Compound  Space group  System  Method  Result
La2PbSnS6  P21/c  -2.4% uniaxial strain along [100]  DFT-PBEsol  DOS within ~0.4 eV of E$_F$ 0.217 states/eV per atom; E$_{strain}$ 2.119 meV atom⁻¹; applied uniaxial stress (σ > 0 for tension) -1.126 GPa
Mg$_{10}$GeBi  C2  at p = 4.5 GPa  DFT-PBE  DOS within ~0.4 eV of E$_F$ 0.425 states/eV per atom